DFT results

We ran PET-OMAD-S (machine-learned potential) on Al1 Ga1 In2 N4 [No. 156] (remark: doubtful: the cell and its end members may not have kept one structure) and found that its energy of mixing from InGaN2 and InAlN2 in the P3m1 structure is 1.419 meV/atom.

We ran DFT (PBEsol) on Ga substituting for Co in RuCo2NiSi8 [P4/mmm] (1 in 4) and found that its substitution energy is 2.4 eV.

When a (11-20)-oriented surface of Sc$_2$O$_3$ (scandium oxide) [No. 160] (10.2 Å thick) is calculated with HSE06 hybrid DFT, the electron affinity is 1.3 eV.

We ran MS2 on a Sn-on-Al substitution ($\mathrm{Sn_{Al}}$) in Al1 Mo1 Si1 [No. 153] (1 out of 9) (remark: doubtful: it includes the strain energy of another functional's geometry) and found that its substitution energy is 1.0 eV.

When a neutral Te-on-S antisite in Zn2STe [P3m1] (36-atom cell) is calculated with DFT (PBEsol), the mean outward shift of the defect site's first shell of neighbours is 0.221 Å and the largest shift of a host atom is 0.239 Å.

When C1 Ge8 Si5 Sn6 [No. 6] is calculated with SevenNet-0 (machine-learned potential), the longitudinal speed of sound in a polycrystal is 4.044 km/s, the transverse speed of sound in a polycrystal is 1.922 km/s and the elastic Debye temperature is 221.4 K.

When the (10-10) surface of NiCuSb2 [P-3m1] (10.5 Å film) is calculated with r2SCAN meta-GGA, the mean distance to the nearest neighbour is 2.529 Å, the distance between the film's outermost nuclei is 9.062 Å and the shortest distance between two atoms is 2.480 Å.

When Al1 As1 Ga3 In2 P5 [No. 1] is calculated with PBE+D3 (remark: doubtful: it includes the strain energy of another functional's geometry), the formation energy is -0.4 eV/atom.